First-principles data

| crystal | symmetry | system | experiment | method | result |
|---|---|---|---|---|---|
| SrLaInO₄ | Pca2₁, #29 | (001) surface plane | - | r2SCAN meta-GGA | specific surface energy 1.02 J/m² |
| VW₇ | R3̄m, #166 | - | - | the bands' velocities (r2SCAN, with PBEsol's spin-orbit correction) | unscreened plasma frequency (r2SCAN, spin-orbit corrected where applicable) 5.88 eV |
| Fe₄RhSn | P4/mmm, #123 | - | - | r2SCAN+DMFT at 600 K with a fixed double counting, paramagnetic, with an assumed rate for phonons | electrical resistivity at 600 K from dynamical mean-field theory 128 μΩ·cm |
| MgGa₂PbAs₄ | I4̄2m, #121 | (211) surface plane | - | r2SCAN+rVV10 | specific surface energy 0.81 J/m² |
| La3S4 | I-43d | - | superconducting temperature = 8.3 K (single crystal, ambient pressure, sample with steepest pressure dependence) | anisotropic Eliashberg theory in r2SCAN | Tc (anisotropic Eliashberg, r2SCAN) 16.6 K |
| BiInTe | P-3m1 | - | - | r2SCANh | calculated electronic band gap 0.20 eV |
| Fe₃CoB₄ | Pm, #6 | double counting: fixed, bands: r2scan, kelvin: 1200 | - | r2SCAN+DMFT at 1200 K with a fixed double counting | relative change in resistivity for a tenfold reduction in the assumed scattering rate 19 %; DMFT power factor in the paramagnetic state at 1200 K 7.7 μW/(cm K²); κe(1200 K) from paramagnetic DMFT 16.8 W/m-K |
| LiInSi₂O₆ clinopyroxene | - | - | - | r2SCAN meta-GGA | bulk modulus 113 GPa |
| wurtzite-derived Zn₃MoN₄ | - | (230) surface plane | - | r2SCAN meta-GGA | specific surface energy 1.06 J/m² |
| CaRu₂SiC | Cmcm, #63 | - | - | r2SCAN meta-GGA | density ρ 6.21 g/cm^3; energy above the lowest-energy combination of other phases 3 meV atom⁻¹; cohesive energy Ec 5.85 eV/atom; DOS(EF) 0.66 per eV per atom |
| CuGeAsTe | R3m, #160 | - | - | Boltzmann equation in the hybrid HSE06 | coherence (tunnelling) conductivity normalised to total κL at 300 K (HSE06 + BTE) 0.43 %; mean ratio of phonon linewidth to phonon frequency at 300 K from the Boltzmann equation with HSE06 force constants 0.92 % |
| CeHf₇O₁₆ | P1, #1 | - | - | HSE06 hybrid DFT | mean atomic volume 11.4 Å3/atom |
| Ti₃O | P3̄1c, #163 | - | - | r2SCAN meta-GGA | shear modulus μ 52 GPa; elastic modulus 142 GPa |
| Ca₂CdP₂ | Cmc2₁, #36 | - | - | r2SCAN meta-GGA | shear modulus μ 34 GPa; elastic modulus 84 GPa |
| ordered Ba₀.₈Ca₀.₂ZrO₃ | P4/mmm, #123 | - | - | G0W0 with spin-orbit coupling | calculated electronic band gap 5.14 eV |
| ordered GaAs₀.₇₅P₀.₂₅ | P4̄3m, #215 | - | - | a model fitted to full electron-phonon transport (PBEsol, on bands fitted to HSE06's) | peak directionally averaged thermoelectric power factor for electrons, predicted by a model fit to full matrix elements 21 μW/(cm K²) |